DFT results

CrO6RuSr2 (I4/m), transition: Curie | PBE force theorem, mean field | MFA Curie temperature from force-theorem J_ij: 818 K
C15 Fe2Hf (Fd-3m), transition: Curie | PBE force theorem, mean field | MFA Curie temperature from force-theorem J_ij: 1359 K